First-principles data

Crystal; Case; Method; Remark; Eth (thermochemical, 0 K) [eV]
dissociative electron ionisation of an isolated NbO(NH2)3 molecule into NbO(NH2)2⁺, neutral NH2 and 2 outgoing electrons; -; r2SCAN-D4//ωB97X-D3(BJ); "not checked against measurements; a structure keeps a stray imaginary mode"; 10.84
formation of a rearranged CCl2CH⁺ ion via e⁻ + C2HCl3 → CCl2CH⁺ + Cl + 2e⁻ in the gas phase; parent molecule: trichloroethylene; CCSD(T)//ωB97X-D3(BJ); -; 12.49
the gas-phase ion-pair formation e⁻ + WHCl3 → WHCl2⁺ + Cl⁻ + e⁻; -; PBE0-D3(BJ)//ωB97X-D3(BJ); not checked against measurements; 8.89
dissociative (e,2e) ionization of gas-phase GeCl2(OH) to OH⁺ and neutral GeCl2; -; CCSD(T)//ωB97X-D3(BJ); not checked against measurements; 15.15
the gas-phase dissociative electron attachment e⁻ + YMe3 → YMe2 + CH3⁻; -; B2GP-PLYP-D3(BJ)//ωB97X-D3(BJ); not checked against measurements; 2.75
gas-phase dissociative electron attachment e⁻ + PH2(OMe) → PH(OMe)⁻ + H; -; CCSD(T)//ωB97X-D3(BJ); not checked against measurements; 2.46
electron-induced loss of a singly charged hydrogen cation from gas-phase RuO2H leaving neutral RuO2 and 2 free electrons; -; r2SCAN-D4//ωB97X-D3(BJ); not checked against measurements; 16.66
dissociative electron attachment to gas-phase WH2Cl4 yielding WH2Cl3⁻ + Cl; -; B2GP-PLYP-D3(BJ)//ωB97X-D3(BJ); not checked against measurements; 0.62
the gas-phase dissociative ionization e⁻ + c-Si6H12 → H11Si6 (SMILES [SiH]1[SiH2][SiH2][SiH2][SiH2][SiH2]1) + H⁺ + 2 e⁻; parent molecule: cyclohexasilane; PBE0-D3(BJ)//ωB97X-D3(BJ); not checked against measurements; 17.06
the gas-phase dissociative electron attachment e⁻ + RhCp(C2H4)(CO) → Rh(C2H4)(CO)⁻ + Cp; -; PBE0-D3(BJ)//ωB97X-D3(BJ); not checked against measurements; 2.00
electron-impact ion-pair formation from gas-phase CHCl2Br giving CCl2Br⁺ and H⁻; -; r2SCAN-D4//ωB97X-D3(BJ); not checked against measurements; 10.97
electron-impact ion-pair formation from gas-phase SbFCl2 giving SbFCl⁺ and Cl⁻; -; ωB97M-V//ωB97X-D3(BJ); not checked against measurements; 8.35
gas-phase ion-pair formation e⁻ + Sb(NMe2)3 → Sb(NMe2)2⁺ + NMe2⁻ + e⁻; -; PBE0-D3(BJ)//ωB97X-D3(BJ); not checked against measurements; 7.81
gas-phase dissociative electron attachment e⁻ + SiMe2F → SiMeF⁻ + CH3; -; B2GP-PLYP-D3(BJ)//ωB97X-D3(BJ); not checked against measurements; 2.00
the gas-phase dissociative electron attachment e⁻ + SiF(NH3) → Si(NH3) + F⁻; -; CCSD(T)//ωB97X-D3(BJ); not checked against measurements; 2.51
the gas-phase dissociative ionization e⁻ + AlH2(PH3) → AlH2 + PH3⁺ + 2 e⁻; -; B2GP-PLYP-D3(BJ)//ωB97X-D3(BJ); not checked against measurements; 10.26
dissociative electron attachment to gas-phase WSCl3 yielding WCl3⁻ + S; -; B2GP-PLYP-D3(BJ)//ωB97X-D3(BJ); not checked against measurements; 3.52
gas-phase dissociative ionization e⁻ + SiHEt3 → SiEt3⁺ + H + 2 e⁻; -; CCSD(T)//ωB97X-D3(BJ); not checked against measurements; 10.05
the gas-phase dissociative electron attachment e⁻ + NiF(dmap) → NiF⁻ + dmap; dmap: 1-dimethylamino-2-propoxo; ωB97M-V//ωB97X-D3(BJ); "not checked against measurements; a ground state's spin is unsure; an electronic state is unsure"; 3.11
ZrCl2Br⁺ formation from gas-phase ZrCl3Br (e⁻ + ZrCl3Br → ZrCl2Br⁺ + Cl + 2e⁻); -; B2GP-PLYP-D3(BJ)//ωB97X-D3(BJ); not checked against measurements; 12.68
the gas-phase dissociative ionization e⁻ + WCp2 → WCp + Cp⁺ + 2 e⁻; -; r2SCAN-D4//ωB97X-D3(BJ); "not checked against measurements; a ground state's spin is unsure; a structure keeps a stray imaginary mode"; 13.90
the gas-phase dissociative electron attachment e⁻ + Ge(O)H → GeH⁻ + O; -; PBE0-D3(BJ)//ωB97X-D3(BJ); not checked against measurements; 3.25
the gas-phase dissociative ionization e⁻ + Ru(OMe)3 → Ru(OMe)2⁺ + OCH3 + 2 e⁻; -; PBE0-D3(BJ)//ωB97X-D3(BJ); "not checked against measurements; a ground state's spin is unsure"; 10.42
gas-phase ion-pair formation e⁻ + iPr-amd → CH3CNCH(CH3)2⁺ + NiPr⁻ + e⁻; parent molecule: the neutral radical of the N,N'-diisopropylacetamidinato ligand; B2GP-PLYP-D3(BJ)//ωB97X-D3(BJ); not checked against measurements; 8.40